Relaxed structures from a DFT study of O on As's site at the coherent twin boundary on (111) in BAs (F-43m); a rotation twin

They can include metastable forms, forms that only their symmetry keeps from distorting, and reference structures, such as a clean host or a free molecule. Many lattices were held, and may come from another functional. Learned potentials proposed many of the starting structures, and made any amorphous part.

A periodic cell with the fault and a point defect at one site (143 As, 144 B and 1 O atoms, charge +1), relaxed in r2SCAN:
288
Lattice="10.1538 -5.8623 0 0 11.7246 0 0 0 33.2042" pbc="T T T"
As 5.077 -2.932 2.05
As 8.453 -2.926 2.041
As 3.391 -0.004 2.028
As 6.77 0 2.05
As 1.692 2.939 2.028
As 5.085 2.936 2.042
As 8.461 2.93 2.05
As -0.001 5.863 2.05
As 3.385 5.863 2.05
As 6.768 5.863 2.05
As 10.147 5.859 2.028
As 1.692 8.784 2.041
B 6.77 -3.91 2.746
B 1.692 -0.975 2.691
B 5.078 -0.978 2.739
B 8.464 -0.977 2.746
B 0.002 1.953 2.69
B 3.382 1.953 2.691
B 6.769 1.952 2.746
B 10.153 1.956 2.746
B 1.693 4.887 2.739
B 5.075 4.886 2.746
B 8.461 4.885 2.739
B 3.386 7.818 2.746
As 6.771 -3.908 4.823
As 10.132 -3.895 4.788
As 5.075 -0.976 4.812
As 8.462 -0.979 4.823
As 3.406 1.967 4.789
As 6.767 1.954 4.823
As 1.692 4.884 4.812
As 5.076 4.884 4.823
As 8.463 4.886 4.812
As 0.001 7.818 4.823
As 3.383 7.818 4.823
As 1.692 10.723 4.788
B 1.692 0.977 5.108
B 8.471 -4.891 5.509
B 6.766 -1.952 5.511
B 3.385 -1.942 5.509
B 5.067 0.972 5.509
B 8.462 0.977 5.515
B 0.01 3.903 5.509
B 3.375 3.903 5.509
B 6.773 3.911 5.511
B 1.692 6.836 5.511
B 5.077 6.84 5.515
B 0 9.782 5.509
As 8.566 -4.858 7.58
As 3.308 -1.877 7.58
As 6.751 -1.944 7.578
As 4.971 1.005 7.581
As 8.461 0.977 7.582
As 0.028 3.804 7.58
As 3.355 3.804 7.581
As 6.786 3.918 7.578
As 1.692 6.82 7.578
As 5.076 6.84 7.582
As 0.075 9.848 7.581
O 1.691 0.976 7.994
B 5.039 -2.885 8.277
B 8.446 -2.922 8.271
B 6.71 0.009 8.277
B 0.277 0.16 8.299
B 3.107 0.159 8.298
B 1.692 2.615 8.299
B 5.092 2.94 8.271
B 8.498 2.978 8.277
B 0.021 5.807 8.277
B 3.363 5.807 8.277
B 6.827 5.872 8.277
B 1.692 8.776 8.271
As 5.067 -2.922 10.367
As 8.455 -2.927 10.366
As 0.03 0.018 10.388
As 3.353 0.018 10.388
As 6.756 0.004 10.367
As 1.692 2.896 10.389
As 5.083 2.935 10.366
As 8.47 2.94 10.367
As 0.002 5.85 10.367
As 3.381 5.85 10.367
As 6.781 5.866 10.367
As 1.692 8.787 10.366
B 8.468 -4.879 11.06
B 6.762 -1.95 11.061
B 10.152 -1.963 11.06
B 1.692 0.977 11.136
B 5.068 0.983 11.06
B 8.461 0.977 11.05
B 3.385 3.899 11.06
B 6.775 3.912 11.061
B 1.691 6.832 11.061
B 5.076 6.84 11.05
B 0.008 9.774 11.06
B 3.375 9.774 11.06
As 8.465 -4.884 13.133
As 3.381 -1.951 13.133
As 6.767 -1.953 13.131
As 5.073 0.979 13.133
As 8.461 0.977 13.125
As 0 3.905 13.133
As 3.383 3.905 13.133
As 6.77 3.91 13.131
As 1.692 6.838 13.131
As 5.076 6.84 13.125
As 0.002 9.774 13.133
As 1.692 0.978 13.179
B 6.768 -3.908 13.817
B 10.149 -3.906 13.837
B 5.075 -0.976 13.82
B 8.461 -0.977 13.817
B 3.388 1.957 13.837
B 6.768 1.954 13.817
B 1.691 4.885 13.82
B 5.076 4.886 13.817
B 8.462 4.886 13.82
B -0.001 7.817 13.817
B 3.384 7.817 13.817
B 1.691 10.744 13.836
As 6.768 -3.908 15.892
As 10.15 -3.906 15.904
As 5.076 -0.976 15.893
As 8.461 -0.976 15.891
As 3.388 1.956 15.904
As 6.769 1.954 15.891
As 1.692 4.885 15.893
As 5.077 4.886 15.892
As 8.462 4.886 15.893
As 0 7.816 15.892
As 3.385 7.816 15.892
As 1.692 10.744 15.904
B 10.152 -5.863 16.586
B 5.076 -2.931 16.581
B 8.458 -2.929 16.586
B 3.385 0 16.586
B 6.769 0 16.581
B 1.692 2.932 16.586
B 5.079 2.933 16.586
B 8.461 2.931 16.581
B -0.001 5.863 16.581
B 3.384 5.862 16.581
B 6.769 5.863 16.581
B 1.692 8.79 16.586
As 5.077 -2.931 18.654
As 8.459 -2.93 18.657
As -0.001 0 18.657
As 3.385 0 18.657
As 6.769 0.001 18.654
As 1.692 2.932 18.657
As 5.079 2.933 18.657
As 8.462 2.931 18.654
As -0.001 5.863 18.654
As 3.385 5.862 18.654
As 6.769 5.863 18.654
As 1.692 8.791 18.657
B 8.46 -4.885 19.344
B 3.384 -1.955 19.344
B 6.767 -1.953 19.345
B 10.153 -1.953 19.344
B 1.692 0.977 19.345
B 5.077 0.978 19.344
B 8.461 0.977 19.343
B 3.385 3.909 19.344
B 6.77 3.909 19.345
B 1.692 6.838 19.345
B 5.077 6.839 19.343
B 0 9.77 19.344
As 8.461 -4.885 21.416
As 3.385 -1.955 21.416
As 6.769 -1.954 21.417
As 1.692 0.977 21.416
As 5.078 0.977 21.416
As 8.462 0.977 21.416
As 0 3.909 21.416
As 3.385 3.909 21.416
As 6.77 3.909 21.417
As 1.692 6.839 21.417
As 5.077 6.839 21.416
As 0 9.77 21.416
B 6.769 -3.908 22.105
B 1.692 -0.977 22.105
B 5.076 -0.977 22.105
B 8.461 -0.977 22.105
B 0 1.954 22.105
B 3.385 1.954 22.105
B 6.769 1.954 22.105
B 1.692 4.885 22.105
B 5.077 4.886 22.105
B 8.462 4.886 22.105
B 0 7.816 22.105
B 3.384 7.816 22.105
As 6.769 -3.908 24.175
As 1.693 -0.977 24.175
As 5.077 -0.977 24.176
As 8.462 -0.977 24.175
As 0 1.954 24.175
As 3.385 1.954 24.175
As 6.77 1.954 24.176
As 1.693 4.885 24.176
As 5.077 4.885 24.176
As 8.462 4.885 24.176
As 0 7.816 24.176
As 3.385 7.816 24.176
B 5.077 -2.931 24.866
B 8.462 -2.931 24.866
B 0 0 24.866
B 3.385 0 24.866
B 6.769 0 24.866
B 1.693 2.931 24.866
B 5.077 2.931 24.866
B 8.462 2.931 24.866
B 0 5.862 24.866
B 3.385 5.862 24.866
B 6.769 5.862 24.866
B 1.692 8.793 24.866
As 5.077 -2.931 26.959
As 8.462 -2.931 26.959
As 0.001 0 26.96
As 3.385 0 26.96
As 6.769 0 26.959
As 1.693 2.931 26.96
As 5.078 2.931 26.959
As 8.462 2.931 26.959
As 0 5.862 26.959
As 3.385 5.862 26.959
As 6.77 5.862 26.959
As 1.693 8.793 26.959
B 6.769 -3.908 27.654
B 1.693 -0.978 27.654
B 5.078 -0.977 27.654
B 8.462 -0.977 27.654
B 0 1.954 27.654
B 3.386 1.954 27.654
B 6.77 1.954 27.654
B 1.693 4.885 27.654
B 5.078 4.885 27.654
B 8.462 4.885 27.654
B 0.001 7.816 27.654
B 3.385 7.816 27.654
As 6.768 -3.908 29.722
As 1.693 -0.978 29.723
As 5.077 -0.977 29.723
As 8.461 -0.976 29.722
As 0 1.954 29.722
As 3.386 1.954 29.723
As 6.771 1.954 29.722
As 1.693 4.885 29.722
As 5.079 4.886 29.722
As 8.462 4.885 29.722
As 0 7.815 29.722
As 3.385 7.815 29.722
B 8.46 -4.885 30.411
B 6.77 -1.954 30.413
B 1.693 0.977 30.409
B 5.079 0.977 30.411
B 8.462 0.977 30.415
B -0.001 3.909 30.411
B 3.387 3.909 30.411
B 6.77 3.908 30.413
B 1.693 6.839 30.413
B 5.078 6.839 30.415
B 0 9.769 30.411
B 3.386 9.769 30.411
As 8.459 -4.884 32.482
As 6.767 -1.953 32.485
As 10.152 -1.952 32.482
As 1.693 0.977 32.48
As 5.08 0.978 32.482
As 8.462 0.977 32.487
As 3.387 3.91 32.482
As 6.772 3.909 32.486
As 1.693 6.837 32.486
As 5.077 6.839 32.487
As 0 9.767 32.482
As 3.386 9.767 32.482
B 5.078 -2.932 33.18
B 8.461 -2.93 33.171
B 3.388 -0.002 33.163
B 6.771 0 33.18
B 1.693 2.934 33.163
B 5.078 2.932 33.172
B 8.462 2.93 33.18
B 0 5.863 33.18
B 3.386 5.863 33.18
B 6.769 5.863 33.18
B 10.152 5.861 33.162
B 1.693 8.792 33.171

A periodic cell with the fault and a point defect at one site (143 As, 144 B and 1 O atoms, charge +1), relaxed in r2SCAN:
288
Lattice="10.1538 -5.8623 0 0 11.7246 0 0 0 33.2042" pbc="T T T"
B 8.486 -2.929 0.004
B 1.706 8.814 0.004
As 5.095 -2.923 2.06
As 8.495 -2.93 2.089
As 0.021 0.012 2.074
As 3.399 0.013 2.069
As 6.786 0.007 2.057
As 1.711 2.937 2.069
As 5.092 2.94 2.067
As 8.479 2.942 2.054
As 0.017 5.874 2.06
As 3.399 5.874 2.057
As 6.787 5.873 2.054
As 1.71 8.822 2.089
B 5.093 -0.968 2.749
B 6.791 1.964 2.744
B 1.708 4.895 2.749
B 5.096 4.899 2.744
B 8.479 4.895 2.747
B 6.789 -3.901 2.752
B 8.479 -0.968 2.752
B 1.708 -0.93 2.801
B 0.048 1.945 2.801
B 3.394 1.96 2.763
B 0.016 7.83 2.752
B 3.401 7.827 2.752
As 6.787 -3.897 4.82
As 5.091 -0.967 4.817
As 8.476 -0.97 4.818
As 3.422 1.976 4.843
As 6.798 1.965 4.81
As 1.708 4.892 4.817
As 5.101 4.905 4.81
As 8.475 4.893 4.816
As 0.018 7.826 4.82
As 3.398 7.825 4.818
As 1.716 -0.922 4.916
As 0.059 1.948 4.916
B 8.478 -4.886 5.513
B 3.395 -1.951 5.508
B 6.781 -1.945 5.506
B 5.114 0.994 5.494
B 8.48 0.982 5.51
B 0.007 3.915 5.508
B 3.418 3.932 5.494
B 6.786 3.918 5.503
B 1.706 6.845 5.506
B 5.09 6.853 5.51
B 0.008 9.786 5.513
B 1.809 1.044 5.788
O 2.053 1.185 7.445
As 5.074 1.004 7.549
As 3.407 3.892 7.55
As 6.762 -1.953 7.571
As 3.32 -1.869 7.557
As 8.466 0.937 7.575
As 0.041 3.81 7.557
As 6.771 3.91 7.571
As 10.146 3.876 7.571
As 1.689 6.833 7.571
As 8.43 6.849 7.571
As 5.045 6.863 7.574
B 3.222 0.218 8.114
B 1.799 2.682 8.114
B 5.039 -2.879 8.273
B 8.455 -2.941 8.278
B 6.744 -0.012 8.274
B 5.093 2.941 8.258
B 8.435 2.9 8.291
B 0.027 5.804 8.273
B 3.362 5.847 8.274
B 6.729 5.855 8.291
B 1.681 8.793 8.278
B 9.824 5.672 8.404
As 3.317 0.033 10.276
As 1.687 2.856 10.276
As 5.071 2.928 10.348
As 8.439 -2.939 10.363
As 6.737 -0.014 10.358
As 10.141 -0.024 10.356
As 8.439 2.905 10.374
As 3.356 5.842 10.358
As 10.092 5.827 10.398
As 6.735 5.856 10.374
As 1.674 8.778 10.363
As 5.05 8.794 10.356
B 10.152 -1.986 11.017
B 5.036 0.973 11.025
B 3.361 3.875 11.025
B 3.356 9.785 11.017
B 6.743 -1.963 11.058
B 1.661 0.959 11.055
B 8.438 0.951 11.056
B 6.753 3.899 11.062
B 10.132 3.868 11.077
B 1.671 6.822 11.058
B 5.042 6.833 11.056
B 8.416 6.841 11.077
As 6.749 -1.965 13.124
As 10.149 -1.976 13.104
As 1.661 0.959 13.126
As 5.046 0.964 13.105
As 8.442 0.96 13.124
As 3.358 3.888 13.105
As 6.748 3.896 13.127
As 10.133 3.89 13.141
As 1.673 6.827 13.124
As 5.052 6.831 13.124
As 8.435 6.831 13.141
As 3.363 9.778 13.104
B 10.132 -3.919 13.817
B 5.055 -0.984 13.807
B 8.449 -0.995 13.803
B 3.36 1.94 13.805
B 6.744 1.939 13.804
B 10.133 1.935 13.819
B 1.675 4.87 13.807
B 5.051 4.872 13.804
B 8.439 4.873 13.821
B 3.362 7.816 13.803
B 6.742 7.808 13.819
B 1.672 10.735 13.817
As 10.137 -3.917 15.891
As 5.059 -0.984 15.884
As 8.45 -0.991 15.882
As 3.365 1.943 15.883
As 6.749 1.942 15.882
As 10.136 1.942 15.891
As 1.677 4.874 15.884
As 5.056 4.875 15.882
As 8.444 4.875 15.893
As 3.367 7.814 15.882
As 6.75 7.808 15.891
As 1.676 10.738 15.891
B 8.445 -2.941 16.579
B 3.369 -0.009 16.578
B 6.755 -0.011 16.572
B 10.139 -0.012 16.577
B 1.676 2.922 16.578
B 5.059 2.921 16.573
B 8.443 2.92 16.577
B 3.368 5.856 16.572
B 6.75 5.852 16.577
B 10.138 5.853 16.579
B 1.675 8.784 16.579
B 5.059 8.787 16.577
As 6.758 -0.008 18.649
As 3.372 5.857 18.649
As 8.449 -2.938 18.654
As 3.373 -0.006 18.653
As 10.142 -0.008 18.652
As 1.681 2.925 18.653
As 5.064 2.924 18.65
As 8.448 2.923 18.652
As 6.755 5.855 18.652
As 10.142 5.856 18.654
As 1.68 8.787 18.654
As 5.064 8.788 18.652
B 6.757 -1.96 19.343
B 10.143 -1.961 19.344
B 1.681 0.971 19.343
B 5.066 0.97 19.341
B 8.45 0.97 19.342
B 3.373 3.903 19.341
B 6.757 3.901 19.342
B 10.142 3.901 19.343
B 1.681 6.833 19.343
B 5.065 6.834 19.342
B 8.449 6.833 19.342
B 3.373 9.765 19.343
As 6.762 -1.958 21.418
As 10.147 -1.958 21.418
As 1.685 0.973 21.418
As 5.07 0.973 21.417
As 8.454 0.973 21.417
As 3.378 3.905 21.417
As 6.761 3.904 21.417
As 10.146 3.904 21.418
As 1.685 6.835 21.418
As 5.069 6.836 21.417
As 8.454 6.835 21.418
As 3.377 9.767 21.418
B 10.147 -3.912 22.108
B 5.07 -0.98 22.108
B 8.455 -0.981 22.108
B 3.378 1.951 22.107
B 6.763 1.95 22.108
B 10.147 1.95 22.108
B 1.686 4.882 22.108
B 5.07 4.882 22.108
B 8.455 4.881 22.108
B 3.378 7.813 22.109
B 6.762 7.813 22.108
B 1.686 10.744 22.108
As 10.152 -3.909 24.182
As 5.075 -0.978 24.182
As 8.46 -0.978 24.182
As 3.383 1.953 24.181
As 6.767 1.953 24.182
As 10.152 1.953 24.182
As 1.69 4.884 24.182
As 5.075 4.884 24.182
As 8.459 4.884 24.182
As 3.383 7.815 24.182
As 6.767 7.815 24.182
As 1.69 10.747 24.182
B 8.46 -2.932 24.874
B 3.384 -0.001 24.874
B 6.768 -0.001 24.874
B 10.153 -0.001 24.874
B 1.691 2.931 24.874
B 5.076 2.931 24.874
B 8.46 2.931 24.874
B 3.383 5.862 24.874
B 6.768 5.862 24.874
B 10.152 5.862 24.874
B 1.691 8.793 24.874
B 5.076 8.793 24.874
As 5.081 -2.929 26.971
As 8.465 -2.929 26.97
As 0.004 0.002 26.97
As 3.389 0.002 26.971
As 6.773 0.002 26.97
As 1.696 2.934 26.971
As 5.08 2.933 26.969
As 8.465 2.933 26.97
As 0.004 5.865 26.971
As 3.388 5.865 26.97
As 6.773 5.864 26.97
As 1.696 8.796 26.97
B 6.774 -3.906 27.667
B 1.697 -0.974 27.666
B 5.082 -0.975 27.668
B 8.466 -0.975 27.667
B 0.005 1.957 27.666
B 3.389 1.957 27.666
B 6.773 1.957 27.666
B 1.697 4.889 27.668
B 5.081 4.888 27.666
B 8.466 4.888 27.667
B 0.005 7.82 27.667
B 3.389 7.82 27.667
As 6.779 -3.904 29.738
As 1.701 -0.972 29.737
As 5.087 -0.973 29.741
As 8.471 -0.973 29.738
As 0.009 1.959 29.737
As 3.393 1.959 29.737
As 6.777 1.959 29.737
As 1.7 4.892 29.741
As 5.085 4.89 29.737
As 8.47 4.89 29.738
As 0.008 7.823 29.738
As 3.393 7.822 29.738
B 8.473 -4.879 30.43
B 6.782 -1.951 30.433
B 3.394 -1.948 30.43
B 1.702 0.983 30.428
B 5.085 0.982 30.429
B 8.471 0.982 30.427
B 0.01 3.913 30.43
B 3.393 3.913 30.429
B 6.777 3.913 30.428
B 1.701 6.849 30.433
B 5.086 6.845 30.427
B 0.011 9.778 30.43
As 8.478 -4.878 32.504
As 6.788 -1.951 32.51
As 3.398 -1.945 32.505
As 1.705 0.984 32.502
As 5.088 0.983 32.504
As 8.474 0.984 32.499
As 0.015 3.915 32.505
As 3.396 3.915 32.503
As 6.781 3.915 32.501
As 5.09 6.847 32.499
As 1.705 6.854 32.51
As 0.014 9.781 32.504
B 5.092 -2.924 33.193
B 0.017 0.01 33.199
B 3.395 0.008 33.197
B 6.783 0.007 33.191
B 1.705 2.936 33.197
B 5.088 2.937 33.196
B 8.476 2.94 33.189
B 0.013 5.872 33.193
B 3.397 5.871 33.192
B 6.784 5.871 33.189

A periodic cell with the fault and a point defect at one site (143 As, 144 B and 1 O atoms, charge +1), relaxed in r2SCAN:
288
Lattice="10.1538 -5.8623 0 0 11.7246 0 0 0 33.2042" pbc="T T T"
B 1.692 8.832 0.003
As 6.764 0.029 2.047
As 6.774 5.891 2.047
As 5.077 -2.904 2.053
As 8.466 -2.902 2.06
As 0.004 0.034 2.07
As 3.381 0.034 2.069
As 1.692 2.959 2.058
As 5.073 2.96 2.06
As 8.462 2.958 2.053
As 0 5.894 2.052
As 3.384 5.894 2.052
As 1.692 8.848 2.09
B 6.771 -3.881 2.741
B 5.074 -0.95 2.743
B 8.455 -0.942 2.735
B 6.767 1.982 2.741
B 1.692 4.916 2.741
B 5.083 4.92 2.734
B 8.464 4.912 2.743
B 0.001 7.849 2.748
B 3.384 7.849 2.748
B 1.692 -0.905 2.815
B 0.007 1.982 2.761
B 3.378 1.982 2.761
As 6.768 -3.879 4.811
As 5.075 -0.953 4.813
As 8.449 -0.934 4.798
As -0.001 2.001 4.841
As 3.385 2.001 4.84
As 6.771 1.983 4.811
As 1.692 4.913 4.808
As 5.09 4.928 4.798
As 8.463 4.909 4.813
As 0.004 7.847 4.815
As 3.381 7.847 4.815
As 1.692 -0.864 4.94
B 8.46 -4.863 5.492
B 3.381 -1.922 5.508
B 6.769 -1.928 5.499
B 10.123 -1.905 5.481
B 5.078 0.999 5.492
B 8.46 1.008 5.502
B 6.77 3.935 5.499
B 3.416 3.957 5.481
B 1.692 6.863 5.502
B 5.079 6.871 5.502
B 0.004 9.802 5.508
B 1.693 1.184 5.795
O 1.695 1.441 7.259
As 10.149 -1.969 7.534
As 3.389 3.894 7.535
As 8.441 -4.868 7.555
As 6.77 -1.959 7.57
As 5.098 0.994 7.555
As 8.474 0.967 7.57
As 6.768 3.903 7.569
As 1.692 6.832 7.57
As 5.065 6.83 7.57
As 0.008 9.747 7.567
As 3.375 9.746 7.567
B 1.693 2.727 7.976
B 8.462 -2.93 8.27
B 6.789 -0.018 8.285
B 5.076 2.932 8.27
B 8.443 2.914 8.289
B 0.014 5.838 8.268
B 3.371 5.838 8.268
B 6.75 5.844 8.285
B 1.692 8.78 8.296
B 5.094 8.777 8.289
B 3.672 -0.163 8.377
B 9.864 5.698 8.378
As 1.692 2.841 10.223
As 8.459 -2.948 10.357
As 3.411 -0.042 10.383
As 6.775 -0.024 10.371
As 5.079 2.915 10.357
As 8.457 2.896 10.373
As 0.008 5.826 10.355
As 3.376 5.826 10.355
As 6.762 5.838 10.371
As 10.126 5.82 10.383
As 1.692 8.762 10.379
As 5.081 8.758 10.373
B 1.692 0.948 11.024
B 0.023 3.856 11.013
B 3.361 3.856 11.013
B 6.767 -1.979 11.064
B 8.47 0.941 11.063
B 5.093 0.966 11.069
B 6.77 3.883 11.064
B 10.149 3.861 11.074
B 1.692 6.804 11.062
B 5.068 6.803 11.063
B 8.444 6.829 11.069
B 3.388 9.724 11.074
As 6.771 -1.979 13.13
As 1.692 0.944 13.112
As 8.465 0.948 13.13
As 5.08 0.956 13.135
As 0.014 3.874 13.099
As 3.37 3.874 13.099
As 6.767 3.884 13.13
As 10.151 3.881 13.14
As 1.692 6.811 13.129
As 5.073 6.811 13.13
As 8.458 6.818 13.135
As 3.386 9.743 13.14
B 5.08 -1 13.821
B 8.471 -1.009 13.806
B 0.002 1.929 13.807
B 3.382 1.929 13.807
B 6.774 1.931 13.82
B 1.692 4.855 13.809
B 5.066 4.854 13.806
B 8.458 4.862 13.821
B 0.001 7.787 13.822
B 3.383 7.787 13.822
B 6.764 7.793 13.82
B 1.692 10.721 13.819
As 5.078 -0.996 15.893
As 8.467 -1.001 15.884
As 0.004 1.933 15.886
As 3.381 1.933 15.886
As 6.77 1.934 15.892
As 1.692 4.862 15.885
As 5.071 4.862 15.884
As 8.46 4.866 15.893
As 0 7.796 15.894
As 3.384 7.796 15.894
As 6.768 7.796 15.892
As 1.692 10.729 15.893
B 8.463 -2.952 16.577
B 3.384 -0.018 16.58
B 6.773 -0.021 16.577
B 1.692 2.912 16.579
B 5.075 2.91 16.577
B 8.462 2.912 16.582
B 0.001 5.841 16.579
B 3.382 5.841 16.579
B 6.765 5.842 16.577
B 1.692 8.775 16.582
B 5.076 8.775 16.582
B -0.001 11.706 16.58
As 8.463 -2.945 18.652
As 3.384 -0.013 18.654
As 6.771 -0.014 18.653
As 1.692 2.917 18.654
As 5.075 2.917 18.652
As 8.461 2.918 18.656
As 0 5.848 18.653
As 3.384 5.848 18.653
As 6.767 5.848 18.653
As 1.692 8.78 18.655
As 5.077 8.78 18.656
As 0 11.712 18.654
B 6.77 -1.967 19.343
B 1.692 0.965 19.344
B 5.077 0.964 19.343
B 8.462 0.964 19.344
B 0 3.895 19.344
B 3.384 3.895 19.344
B 6.768 3.895 19.343
B 1.692 6.827 19.344
B 5.076 6.826 19.344
B 8.46 6.826 19.343
B 0 9.759 19.344
B 3.384 9.759 19.344
As 6.77 -1.961 21.417
As 1.692 0.971 21.418
As 5.077 0.971 21.417
As 8.462 0.97 21.418
As 0 3.902 21.418
As 3.384 3.902 21.418
As 6.769 3.902 21.417
As 1.692 6.833 21.418
As 5.076 6.833 21.418
As 8.461 6.833 21.417
As 0 9.764 21.418
As 3.385 9.765 21.418
B 5.077 -0.982 22.108
B 8.462 -0.982 22.108
B 0 1.949 22.108
B 3.385 1.949 22.108
B 6.769 1.949 22.108
B 1.692 4.88 22.108
B 5.076 4.88 22.108
B 8.461 4.88 22.108
B 0 7.811 22.108
B 3.384 7.811 22.108
B 6.769 7.811 22.108
B 1.692 10.743 22.108
As 6.769 -3.907 24.18
As 1.692 -0.976 24.181
As 5.077 -0.976 24.18
As 8.462 -0.976 24.181
As 0 1.955 24.181
As 3.385 1.955 24.181
As 6.769 1.955 24.18
As 1.692 4.887 24.181
As 5.077 4.886 24.181
As 8.461 4.886 24.18
As 0 7.818 24.181
As 3.385 7.818 24.181
B 5.077 -2.929 24.872
B 8.461 -2.929 24.872
B 0 0.002 24.872
B 3.385 0.002 24.872
B 6.769 0.002 24.872
B 1.692 2.934 24.872
B 5.077 2.933 24.872
B 8.461 2.933 24.872
B 0 5.865 24.872
B 3.384 5.865 24.872
B 6.769 5.864 24.872
B 1.692 8.796 24.872
As 5.077 -2.922 26.968
As 8.462 -2.922 26.967
As 0 0.009 26.967
As 3.384 0.009 26.967
As 6.769 0.009 26.967
As 1.692 2.942 26.968
As 5.077 2.94 26.967
As 8.461 2.94 26.968
As 0 5.872 26.968
As 3.385 5.872 26.968
As 6.769 5.871 26.967
As 1.692 8.803 26.967
B 6.77 -3.898 27.663
B 1.692 -0.966 27.663
B 5.077 -0.967 27.663
B 8.462 -0.966 27.663
B 0 1.965 27.663
B 3.384 1.965 27.663
B 6.769 1.965 27.663
B 1.693 4.898 27.665
B 5.077 4.896 27.663
B 8.462 4.896 27.663
B 0 7.828 27.664
B 3.385 7.828 27.664
As 6.77 -3.892 29.733
As 1.692 -0.96 29.733
As 5.076 -0.961 29.734
As 8.462 -0.961 29.733
As 0.001 1.971 29.732
As 3.384 1.971 29.732
As 6.768 1.97 29.733
As 1.692 4.905 29.736
As 5.077 4.902 29.733
As 8.462 4.902 29.734
As 0 7.834 29.734
As 3.385 7.834 29.734
B 8.464 -4.867 30.424
B 3.384 -1.935 30.426
B 6.77 -1.937 30.423
B 1.692 0.995 30.424
B 5.075 0.995 30.424
B 8.461 0.995 30.422
B 0.001 3.927 30.424
B 3.384 3.927 30.424
B 6.769 3.925 30.423
B 1.692 6.863 30.429
B 5.077 6.857 30.422
B 0.001 9.789 30.426
As 8.465 -4.862 32.497
As 3.384 -1.928 32.501
As 6.77 -1.932 32.496
As 1.692 1 32.498
As 5.073 1 32.497
As 8.461 1 32.494
As 0.001 3.932 32.497
As 3.383 3.932 32.497
As 6.768 3.93 32.496
As 1.692 6.871 32.506
As 5.078 6.863 32.494
As 0.001 9.796 32.501
B 5.077 -2.907 33.186
B 8.464 -2.908 33.189
B 0.004 0.025 33.195
B 3.381 0.025 33.195
B 6.766 0.025 33.182
B 1.692 2.954 33.189
B 5.074 2.955 33.189
B 8.462 2.955 33.186
B 0 5.889 33.186
B 3.385 5.889 33.186
B 6.773 5.887 33.182
